Formula, Space group, Method, Result, experiment
CoNiCu, P3m1, DFT-PBEsol, longitudinal acoustic velocity (polycrystalline average) 5.952 km/s; transverse sound velocity v_t of the polycrystalline aggregate 3.146 km/s; Debye temperature Θ_D from the average sound velocity 475.4 K, -
Ir3Pd, Pm-3m, DFT-PBE, longitudinal acoustic velocity (polycrystalline average) 5.017 km/s; transverse sound velocity v_t of the polycrystalline aggregate 2.695 km/s; Debye temperature Θ_D from the average sound velocity 366.1 K, -
Sn3SiC4, P-43m, MACE-MPA-0+D3(BJ) (machine-learned potential), longitudinal acoustic velocity (polycrystalline average) 6.481 km/s; transverse sound velocity v_t of the polycrystalline aggregate 3.263 km/s; Debye temperature Θ_D from the average sound velocity 446.8 K, -
K2AgInCl6, Fm-3m, DFT-PBEsol, longitudinal acoustic velocity (polycrystalline average) 3.823 km/s; transverse sound velocity v_t of the polycrystalline aggregate 1.713 km/s; Debye temperature Θ_D from the average sound velocity 191.9 K, -
B4N2AsP, P1, GFN1-xTB (tight binding), longitudinal acoustic velocity (polycrystalline average) 9.272 km/s; transverse sound velocity v_t of the polycrystalline aggregate 5.120 km/s; Debye temperature Θ_D from the average sound velocity 782.9 K, -
Si3As4, P-43m, PET-OMAD-S (machine-learned potential), longitudinal acoustic velocity (polycrystalline average) 5.198 km/s; transverse sound velocity v_t of the polycrystalline aggregate 3.093 km/s; Debye temperature Θ_D from the average sound velocity 368.8 K, -
rock-salt PbSe, Fm-3m, PET-OMat-S (machine-learned potential), longitudinal acoustic velocity (polycrystalline average) 3.024 km/s; transverse sound velocity v_t of the polycrystalline aggregate 1.682 km/s; Debye temperature Θ_D from the average sound velocity 179.4 K, "longitudinal speed of sound = 3.22 km/s (NaCl type), transverse speed of sound = 1760 m/s (NaCl type), Debye temperature = 138 K (200 K, calorimetric)"
Ga4Al2AsP5, P1, MACE-MPA-0 (machine-learned potential), longitudinal acoustic velocity (polycrystalline average) 6.205 km/s; transverse sound velocity v_t of the polycrystalline aggregate 3.391 km/s; Debye temperature Θ_D from the average sound velocity 405.9 K, -
zinc-blende CdS, F-43m, PET-MAD-S 1.6 (machine-learned potential), longitudinal acoustic velocity (polycrystalline average) 4.107 km/s; transverse sound velocity v_t of the polycrystalline aggregate 1.747 km/s; Debye temperature Θ_D from the average sound velocity 200.1 K, "CdS (P63mc): transverse speed of sound = 1.8 km/s (300 K); CdS (hexagonal, point group 6mm, P63mc): longitudinal speed of sound = 4500 m/s (single crystal, extensional mode); CdS (wurtzite, P63mc): Debye temperature = 219 K (0 K)"
Mg2CdC3N6, C2/m, DFT-PBEsol, longitudinal acoustic velocity (polycrystalline average) 6.403 km/s; transverse sound velocity v_t of the polycrystalline aggregate 2.875 km/s; Debye temperature Θ_D from the average sound velocity 427.1 K, -
Al4P3N, P-43m, DFT-PBEsol, longitudinal acoustic velocity (polycrystalline average) 8.302 km/s; transverse sound velocity v_t of the polycrystalline aggregate 4.613 km/s; Debye temperature Θ_D from the average sound velocity 590.7 K; hole effective mass (harmonic mean over directions) 0.400 m0, -
Au6AsPS6, R3, DFT-PBEsol, longitudinal acoustic velocity (polycrystalline average) 2.403 km/s; transverse sound velocity v_t of the polycrystalline aggregate 1.109 km/s; Debye temperature Θ_D from the average sound velocity 135.9 K, -
GaAl4P4As, Cm, DFT-PBE, longitudinal acoustic velocity (polycrystalline average) 6.921 km/s; transverse sound velocity v_t of the polycrystalline aggregate 3.975 km/s; Debye temperature Θ_D from the average sound velocity 473.6 K, -
In3Al2GaSb6, C2, PET-OMAD-S (machine-learned potential), longitudinal acoustic velocity (polycrystalline average) 3.810 km/s; transverse sound velocity v_t of the polycrystalline aggregate 2.116 km/s; Debye temperature Θ_D from the average sound velocity 221.8 K, -
SnC3Si8, Cm, PET-OMAD-S (machine-learned potential), longitudinal acoustic velocity (polycrystalline average) 8.187 km/s; transverse sound velocity v_t of the polycrystalline aggregate 4.781 km/s; Debye temperature Θ_D from the average sound velocity 634.2 K, -
MgCd2Zn3O6, P31m, DFT-PBE, longitudinal acoustic velocity (polycrystalline average) 5.296 km/s; transverse sound velocity v_t of the polycrystalline aggregate 2.422 km/s; Debye temperature Θ_D from the average sound velocity 339.6 K, -